Calculated properties

Sb2Se3 (antimony(III) selenide) (space group Pnma), atomically thin sheet, N = 3 layers by DFT-LDA => calculated band gap 0.68 eV; vs experiment: bulk Sb2Se3 (orthorhombic, Pnma): band gap 1.2 eV